Simulation summary

With r2SCAN, we obtain for NbV2Si6 (C222) a calculated E_gap of 0.00 eV.

Calculations on orthorhombic LiInSSe (I212121, no. 24) with SCAN+rVV10 yield a calculated E_gap of 2.37 eV.

Calculations on tetragonal NiZn2Si (I4/mmm, no. 139) (same cell size and shape as NiCu2Si) with HSE06 yield a calculated E_gap of 0.00 eV.

Calculations on LaY4Au (P4/mmm) with HSE06 (remark: doubtful: it relaxed to a cell whose proportions differ from the given one's by over 8%) yield a calculated E_gap of 0.00 eV.

With HISS, we obtain for orthorhombic Na2BeS2 (Ibam, no. 72) a calculated E_gap of 5.22 eV.

Calculations on orthorhombic zinc silicon nitride ((001) biaxial strain, ε = -1%) with HSE06 yield a calculated E_gap of 5.06 eV.

With HSE06, we obtain for monoclinic Cs2CaCd2Se4 (C2/m, no. 12) ((010) biaxial strain, ε = -2%) a calculated E_gap of 2.43 eV.

Calculations on tetragonal silicon dioxide (I4/m, no. 87) with DSH yield a calculated E_gap of 10.94 eV. Measurements on SiO2 (phase not stated) find a band gap of 9.0 eV (indirect).

With LDA, we obtain for trigonal LuInW2O8 (P-3m1, no. 164) (remark: doubtful: the result may owe much to the strain of another method's geometry) a calculated E_gap of 4.37 eV.

With LDA+SOC, we obtain for cubic La3AlO (Pm-3m, no. 221) a calculated E_gap of 0.00 eV.

With HSE06+D3, we obtain for monoclinic Ga2Br4ICl (Cm, no. 8) a calculated E_gap of 3.21 eV.

With r²SCAN+SOC, we obtain for tetragonal W5Mo4 (I4/mmm, no. 139) (under 5 GPa pressure) a calculated E_gap of 0.00 eV.

With HSE06, we obtain for orthorhombic MgZn3Se3Te (Pmm2, no. 25) a calculated E_gap of 2.17 eV.

With HSE06, we obtain for tetragonal Li2HfIn3 (P4/mmm, no. 123) a calculated E_gap of 0.00 eV.

Calculations on monoclinic CdSbO2F (P21/m, no. 11) ((100) biaxial strain, ε = +1%) with HSE06+D3(BJ) yield a calculated E_gap of 3.19 eV.

With HSE06+D3(BJ), we obtain for orthorhombic silicon monosulfide (Cmc21, no. 36) ((010) biaxial strain, ε = +2%) (remark: doubtful) a calculated E_gap of 0.55 eV.